Calculated properties

## cubic BaAgSn intermetallic [P2_13, no. 198]
DFT (PBEsol) results
cell volume per atom: 31.9 Å³ per atom

## orthorhombic MoWSiGe3 [Amm2, no. 38]
SevenNet-l3i5 (machine-learned potential) results
cell volume per atom: 14.9 Å³ per atom

## Ca3LaY4C16 [I4mm]
PET-OMAD-S (machine-learned potential) results
cell volume per atom: 14.4 Å³ per atom

## monoclinic cobalt titanium germanide (Co2Ti3Ge4) [C2/m, no. 12]
DFT (PBEsol) results
cell volume per atom: 14.3 Å³ per atom

## tetragonal BaMgAu intermetallic [P4/nmm, no. 129]
DFT (PBEsol) results
cell volume per atom: 28.8 Å³ per atom

## MgTaOs2 [P4/mmm]
r2SCAN meta-GGA results
cell volume per atom: 15.5 Å³ per atom

## monoclinic Ga3Al3S6TeSe2 [Cm, no. 8]
r2SCAN meta-GGA results
cell volume per atom: 23.6 Å³ per atom

## Ba2ZnAsSb [Cmc21]
PET-OMat-S (machine-learned potential) results
cell volume per atom: 34.4 Å³ per atom